Cr2O5P (Pnma) by r²SCAN+U -> site magnetic moment (max.) 3.12 Bohr magnetons, net magnetization 0.00 T, lowest energy among non-FM spin configurations, referenced to FM -41 meV per magnetic atom
CuIr2 (P-3m1), (01-11) surface by r²SCAN -> WF 5.31 eV
Sn5Se4 (P21/c) by HSE -> calculated direct gap E_g^dir 0.76 eV
PdHf4C3 (P63/mmc), temperature: 300, grain: 20, mass of: Pd, mass: 4.0 by Boltzmann equation in r²SCAN+rVV10, with Pd's mass set to 4 -> mean phonon Γ/ω at room temperature (r2SCAN BTE, atomic mass of one species altered) 0.76 %, coherence fraction κ_C/(κ_P + κ_C) at room temperature from r2SCAN BTE calculations with one element's mass modified 0.37 %, four-phonon contribution to the total scattering rate of heat-carrying phonons at room temperature with one element's mass modified (BTE, r2SCAN) 6.7 %, Λ_50 at room temperature (phonon BTE, r2SCAN, mass of one element changed) 62.7 nm
Sc2ZnO4 spinel by HSEsol -> calculated band-gap energy 4.88 eV
AlCdSbTe (R3m) by HSE -> calculated direct gap E_g^dir 1.70 eV
Sn2BeMgP4 (I-4), temperature: 900, carriers: electrons, doping: 19 by strained cells' stresses (r²SCAN+rVV10) -> longitudinal elastic stiffness given to AMSET 124 GPa
AlNaK2P2 (Ibam) by r²SCAN -> net magnetic moment μ 0.00 Bohr magnetons per atom
CdCaGe2As4 (I-4) by r²SCAN -> atomic volume 26.5 Å3/atom
Co3NiAgO8 (C2/m) by r²SCAN+U -> atomic volume 11.5 Å3/atom
tantalum digermanide (TaGe2) (P6222) by r²SCAN, for the best-conducting or the mean polarisation (remark: above a zero of ε1 at 0.77 eV that is too damped to count) -> lowest plasmon energy (best-conducting or mean polarization) 19.67 eV
double perovskite ScBa2SbO6 by r²SCAN -> G 101 GPa, Young's modulus 248 GPa
InCoHf2 (P4/mmm) by r²SCAN -> K_0 118 GPa
CuAlTe2 (I-42d) by Meep, on r²SCAN+rVV10 with the gap of HSE06 -> ER of the wire-grid polarizer (WGP) at 365 nm 20.9 dB, pass-axis transmittance of the wire grid at 365 nm 69 %
Tm2Sn2O7 (Fd-3m) by HSE -> maximum directional lattice thermal conductivity κ_lat at room temperature (BTE with HSE06 force constants) 2.32 W/mK
Mo2Si (I4/mcm) by linear response in r²SCAN -> electron-phonon coupling constant 0.67
Ca6RhPt (P-31c) by r²SCAN -> resistivity ρ at 300 K 26.8 μΩ-cm
Dy2GaSn (P21/m) by r²SCAN+rVV10, with independent particles -> extinction coefficient κ of the film at a wavelength of 193 nm 2.38, refractive index n of the film at 193 nm 1.40
ZnSiAsP (Cc), temperature: 300 by r²SCAN -> phonon thermal conductivity along the c axis at room temperature from r2SCAN Boltzmann transport calculations 24.13 W/mK
ZnCuZr4 (P4/mcc) by Meep, on r²SCAN -> ER of the wire-grid polarizer (WGP) at 193 nm 11.0 dB, pass-axis transmittance of the wire grid at 193 nm 24 %
V3O5 (P2/c) by r²SCAN+U with independent particles and r²SCAN+U's gap -> difference in optical absorption threshold between polarizations 0.10 eV, electronic contribution to the relative permittivity at the independent-particle level 9.68, optical absorption coefficient α at 589 nm 17.76 per μm, theoretical maximum solar cell efficiency for a film 50 nm thick 10.8 %; vs observed: electronic permittivity = 3.3 (semiconducting low-temperature phase, single crystal, 296 K, reflectance spectra)
W5N6 (P63/mcm), (11-21) surface by r²SCAN -> WF 4.52 eV
BiNiMg4 (C2/c) by r²SCAN -> atomic volume 22.3 Å3/atom
Zn2BaO3 (Cmc21) by HSE -> calculated direct gap E_g^dir 3.59 eV